crystal & case & method & remark & base-10 logarithm of the per-site net rate in s⁻¹ at 150 °C, assuming no competing reactions & base-10 logarithm of the per-site net rate in s⁻¹ at 250 °C, assuming no competing reactions & base-10 logarithm of the per-site net rate in s⁻¹ at 350 °C, assuming no competing reactions \\
\hline
amorphous HfO2 surface with an OH density of 6.7 nm⁻² & reaction GaCl3 → GaCl2* + Cl* at a full inhibitor layer of aniline (bound by aniline + OH* → C6H6N* + H2O; 4.2 per nm²), less one molecule per cell,, A = 1.19 nm², P = 10 Pa & transition-state theory on optB88-vdW//r2SCAN+rVV10 & not checked against measurements; in the adsorbed product the ligand only bridges to the surface; one patch of a glass that a learned potential made; the product can fall back, so it assumes a further step that takes 1 s; with estimated vibrations & -5.8 & -6.7 & -7.8 \\